Simulation summary

Compound	Theory	Remark	Log10 of the forward rate constant in s⁻¹ (200 °C)	Log10 of the forward rate constant in s⁻¹ (300 °C)	Log10 of the forward rate constant in s⁻¹ (400 °C)
elementary step Mo((CH₃)₃CN)(ads) → Mo(ads) + (CH₃)₃CN(ads) on the Mo(110) surface	harmonic transition-state theory on rev-vdW-DF2	this method missed its lab check on barriers; a bond is so stretched that an adsorbate may be little more than its pieces; a ligand is bound by another atom than usual; the saddle has no imaginary mode on a rigid slab; the barrier may be far too high, as the path may not begin at the reactant's lowest pose	6.5	7.6	8.4